Computed values

1. tetragonal ScZrCd (I4mm): phonons alone in r²SCAN, at 300 K r2SCAN electron mean free path at 300 K 7.2 nm
2. rhombohedral KBi₂Po₂ (R3̄m): r²SCAN+rVV10, for the best-conducting or the mean polarisation (remark: above a zero of ε1 at 1.90 eV that is too damped to count) first plasmon energy E_p (best-conducting or mean polarisation) 12.10 eV
3. tetragonal Li₂PdAg₂ (P4/mmm): DFT-r2SCAN calculated band gap 0.00 eV
4. cubic Rb₂Mg₂W₃O₁₂ (P2₁3): DFT-r2SCAN magnetic moment 0.00 μB per atom
5. LiNbO2 (P63/mmc): r²SCAN with independent particles and HSE06's gap variation of the optical absorption onset with polarisation 0.52 eV
6. tetragonal BaAgSn₃ (I4mm): linear response in PBEsol electron-phonon interaction constant λ 0.32
7. tetragonal ThNCl (P4/nmm): DFT-r2SCAN static dielectric constant κ 22.7
8. orthorhombic NaZn₂BO₄ (Pmn2₁): DFT-r2SCAN magnetic moment 0.00 μB per atom
9. orthorhombic RbP (P2₁2₁2₁): r²SCAN+rVV10 volume 30.3 Å³ per atom
10. hexagonal YF₃ (P6₃/m): DFT-r2SCAN magnetic moment 0.00 μB per atom
11. rhombohedral BaTiO₃ (R3m): DD-r²SCANH with spin-orbit coupling calculated band gap 5.91 eV; vs measured: BaTiO3 (P4mm): band gap = 3.3 eV (n-type)
12. trigonal Cs₂ScInI₆ (P3̄m1): r²SCAN+rVV10 volume 47.8 Å³ per atom
13. rhombohedral InPb (R3̄m): PBEsol with the coupling to phonons, with spin-orbit coupling Sommerfeld coefficient with SOC 5.34 mJ/(mol K²)
14. trigonal YMgCI (P3̄m1): DFT-r2SCAN electron band mass 1.07 m₀
15. rhombohedral Hf₂TiCS₂ (R3̄m): DFT-r2SCAN heat of formation -1.52 eV atom⁻¹
16. orthorhombic Hg₂AsBr (Pmma): DFT-HSE06 calculated band gap 1.16 eV